Simulation summary

Task: estimate the MACE-MPA-0 (machine-learned potential) result for intermetallic Nb3MoRu2 in P4/mmm, #123.
Answer: bulk modulus 227 GPa

Q: What does PBEsol give for TaW2Mo8 in C2/m?
A: The bulk modulus is 282 GPa.

Q: What does PBEsol give for Ag2CdSnSTe3 in Cm (Cm order with 50% unlike pairs)?
A: The bulk modulus is 47 GPa.

Task: estimate the PET-MAD-S 1.6+D3(BJ) (machine-learned potential) result for epsilon-InSe.
Answer: bulk modulus 29 GPa
As measured, InSe (γ, R3m) has a bulk modulus of 24 GPa (single crystal, single-crystal XRD).

Q: What does HSE06 give for La2Ni4P3 in I-4m2?
A: The bulk modulus is 135 GPa.

Q: What does HSE06 give for YPdSi (yttrium palladium silicide) in P63/mmc, #194?
A: The bulk modulus is 95 GPa.

Q: What does PET-OMat-S (machine-learned potential) give for intermetallic Co2AgCu2 in I4mm, #107?
A: The bulk modulus is 137 GPa.

Q: What does PET-OMat-S (machine-learned potential) give for intermetallic MnCu4Hg5 in P4/mmm, #123?
A: The bulk modulus is 86 GPa.

Q: What does HSE06 give for NaBiTi2O6 (sodium bismuth titanium oxide) in C2/c, #15?
A: The bulk modulus is 42 GPa.

Q: What does PET-OMat-S (machine-learned potential) give for ZrNbV2N4 (zirconium niobium vanadium nitride) in P4/mmm, #123?
A: The bulk modulus is 256 GPa.

Task: estimate the MACE-MPA-0 (machine-learned potential) result for intermetallic MnRuBi3 in Cmmm, #65.
Answer: bulk modulus 44 GPa

Q: What does HSE06 give for intermetallic Ag7In in Fm-3m, #225?
A: The bulk modulus is 87 GPa.